According to PBEsol, trigonal Ni2CoIn2 (space group P3m1) has a ΔEf of 0.07 eV atom⁻¹. According to PET-OMat-S (machine-learned potential), trigonal NaLiNb2Se4 (space group P-3m1) has a ΔEf of -1.06 eV atom⁻¹.